| crystal | symmetry | case | method | result |
|---|---|---|---|---|
| Y2Pd6Si | R-3m | - | DFT (r2SCAN) | density of states within about 0.4 eV of the Fermi level 0.354 states/eV per atom |
| rhombohedral Ba6 Ir1 Pt2 | R-3 | Y substituting for Ba, 1 in every 24 substituted | DFT (PBEsol) | density of states within about 0.4 eV of the Fermi level 0.660 states/eV per atom |
| tetragonal Ag1 C1 Ru1 Sc2 | P4/mmm | B substituting for C, 1 in every 6 substituted | HSEsol | density of states within about 0.4 eV of the Fermi level 0.441 states/eV per atom |
| hexagonal Ag2 Mg3 Sr1 | P6/mmm | neutral Ag interstitial, simulation box of 36 atoms | DFT (PBEsol) | density of states within about 0.4 eV of the Fermi level 0.499 states/eV per atom |
| SrAl5Ga | P4mm | - | DFT (r2SCAN) | density of states within about 0.4 eV of the Fermi level 0.281 states/eV per atom |
| tetragonal Al4 Cu4 La3 | I-42m | - | HSE12 | density of states within about 0.4 eV of the Fermi level 0.393 states/eV per atom |
| monoclinic Mn1 Ta1 Te2 | P21/c | - | DFT (LDA) | density of states within about 0.4 eV of the Fermi level 0.765 states/eV per atom |
| ZrIrSn | Pnma | - | SCAN | density of states within about 0.4 eV of the Fermi level 0.471 states/eV per atom |
| Sc4Ge2O | I4/mmm | Sb substituting for Ge, 1 in 10 | DFT (r2SCAN) | density of states within about 0.4 eV of the Fermi level 0.750 states/eV per atom |
| rhombohedral Mn3 Se2 Sn2 | R-3m | - | DFT (r2SCAN) | density of states within about 0.4 eV of the Fermi level 0.599 states/eV per atom; spin polarisation near the Fermi level -2.08 %; largest spin moment on one atom 2.787 μB |
| trigonal As1 Pd1 Zr1 | P31m | neutral As interstitial, simulation box of 27 atoms | vdW-DF3-opt2 | density of states within about 0.4 eV of the Fermi level 0.485 states/eV per atom |
| trigonal C1 N4 Nb1 W4 | P3m1 | As substituting for N (site 2 of 4), 1 in every 16 substituted | HSEsol | density of states within about 0.4 eV of the Fermi level 0.216 states/eV per atom |